First-principles data

Task: estimate the G0W0@r2SCAN, with spin-orbit coupling where it matters, at 300 K result for Ag₂SiS₃ [P2₁/c].
Answer: density-of-states mass of the electrons by G0W0 0.25 mₑ

Q: What does G0W0@r2SCAN, with spin-orbit coupling where it matters, at 300 K give for GaSbSe₃ [Pnma]?
A: The density-of-states mass of the electrons by G0W0 is 0.51 mₑ.

Q: What does G0W0@r2SCAN, with spin-orbit coupling where it matters, at 300 K give for BaY₂O₄ [Pnma] (start: r²SCAN, carriers: electrons)?
A: The density-of-states mass of the electrons by G0W0 is 0.71 mₑ.

Task: estimate the G0W0@r2SCAN, with spin-orbit coupling where it matters, at 300 K result for SiSe [Cmc2₁].
Answer: density-of-states mass of the electrons by G0W0 0.67 mₑ